DFT results

## WPt2 [Cmcm], (001) surface, 11.3 Å film
HSE03 results
electron work function: 5.4 eV

## MnRh3Ga2 [P-3m1], (11-20) surface, 6.3 Å film
hybrid DFT (HSE06) results
electron work function: 4.6 eV

## LaY4Se5 [R-3m, no. 166], (11-20) slab, 4.0 Å film
hybrid DFT (HSE06) results
electron work function: 2.9 eV

## Rh5Zn [P4/mmm, no. 123], (101) slab, 13.1 Å film
hybrid DFT (HSE06) results
electron work function: 4.6 eV